We ran HSE06 on a sulfur vacancy in GeAsS in Pnna, No. 52 (remark: further charges may be stable) and found that its transition level above valence band (+2/0) is 0.21 eV, its transition level below conduction band (+2/0) is 2.38 eV, its transition level above valence band (0/-1) is 1.94 eV, its transition level below conduction band (0/-1) is 0.65 eV, its transition level above valence band (-1/-2) is 2.38 eV and its transition level below conduction band (-1/-2) is 0.21 eV.
When thulium incorporated on the zinc sublattice in ZnRh2Se4 in Fd-3m, No. 227 is calculated with r2SCAN with HSE06 band edges (remark: further charges may be stable; 4f levels left out), the transition level above valence band (+1/0) is 1.31 eV and the transition level below conduction band (+1/0) is 0.02 eV.